| Crystal | System | Method | E_⊥ of the departing fragment at 97.3 fs [eV] | E_⊥ of the departing fragment at 119.8 fs [eV] | E_⊥ of the departing fragment at 143.8 fs [eV] | E_⊥ of the departing fragment at 172.3 fs [eV] | E_⊥ of the departing fragment at 202.3 fs [eV] | E_⊥ of the departing fragment at 239.8 fs [eV] |
|---|---|---|---|---|---|---|---|---|
| initially bare monoclinic HfO2(-111), then modified (added HF: 3.1 per nm²) | recoil ejection of HfF from the surface, kick along the outward normal to the group HfF as a whole, which has 5 Hf-O bonds to the surface and whose Hf lies 2.23 Å below the highest atom, 1.31 nm² cell at 0 K, one trajectory after a recoil of 25.49 eV, the departing fragment being the kicked atoms with any ligands that hung on them, less any that have broken away | r²SCAN molecular dynamics | 5.81 | 4.72 | 3.81 | 2.87 | 2.64 | 1.55 |